[r2SCAN+rVV10] hydroxylated (-111)-oriented monoclinic HfO2 surface with 2.3 × 10¹⁴ terminal and 2.3 × 10¹⁴ bridging OH per cm², band of the bend of OH bonded to two Hf (the lower in wavenumber of 2 such; 2 modes per cell) at the reacting site before the step O-H* + MoF6 → O-MoF5* + HF, 1.3 nm² surface cell (remark: such values missed their lab check in r2SCAN+rVV10; other bonds also changed, which the equation doesn't show): ω_harm (intensity-weighted mean) = 938 cm-1, harmonic band position after H → D exchange = 682 cm-1